Simulation summary

| Crystal | Space group | Theory | Remark | Highest zone-center phonon [cm-1] |
|---|---|---|---|---|
| Ti5Au2Al | I4/mmm | PBEsol | without LO-TO splitting | 309 |
| Cs2PtHgBr6 | I4/mmm, #139 | PET-OMat-S (machine-learned potential) | without LO-TO splitting | 225 |
| Sc2Ti2Sn2N | I4/mmm, #139 | MACE-MPA-0 (machine-learned potential) | without LO-TO splitting | 328 |
| Au8Sn | I4/mmm, #139 | PBEsol | without LO-TO splitting | 130 |
| LaAlGe2 | Cmcm | PBEsol | without LO-TO splitting | 327 |
| BaCuSn | C2/m, #12 | PBEsol | without LO-TO splitting | 222 |
| Pt3Au2 | R-3m | EAM (force field) | without LO-TO splitting | 151 |
| Ru5Co2 | R-3m, #166 | PET-OMat-S (machine-learned potential) | without LO-TO splitting | 249 |